DFT results

Within HSE, In on Ge's site next to a vacancy of Ge in diamond-cubic Ge in Fd-3m (at the measured lattice, charge 0, spin 1/2, about C2h symmetry, nucleus: Ge with 4 Ge at 2.45 to 2.46 Å, 6.34 Å from the atom with the most spin, mean of 2 alike) (remark: probably depends on the cell's size; sensitive to the k-mesh; the isotropic part lacks core polarization) is found to have an isotropic component of the germanium-73 hyperfine tensor of -6.81 MHz and a uniaxial part (A∥ − A_iso)/2 of the Ge-73 hyperfine tensor of -0.23 MHz.